DFT results

a layer of atomic O on the N-terminated ε-TaN(10-11) surface, 4.8 O atoms/nm² / RPBE on rescaled rev-vdW-DF2 geometries (remark: the same calculation in rev-vdW-DF2 missed its lab check on pure metals) / mean adsorption energy per O atom (O taken from gaseous H2O minus H2, negative if exothermic) -1.59 eV
layer of atomic O on the TiN(100) surface, O areal density 9.8 atoms nm⁻² / r2SCAN+rVV10 on rescaled rev-vdW-DF2 geometries (remark: the same calculation in rev-vdW-DF2 missed its lab check on pure metals; metastable, as a structure with a displaced host atom lies over 1 eV lower) / mean adsorption energy per O atom (O taken from gaseous H2O minus H2, negative if exothermic) 0.39 eV